Computed values

We ran DD-RSH-CAM on K2AgOBr in P4/mmm, no. 123 (at the lattice parameters of K2NaOBr) and found that its calculated lowest direct band-gap energy E_dir is 4.080 eV.

We ran DD-RSH-CAM on the indium tin fluoride InSnF5 in Immm, no. 71 ((001) biaxial strain, ε = +1.5%) and found that its calculated lowest direct band-gap energy E_dir is 5.909 eV.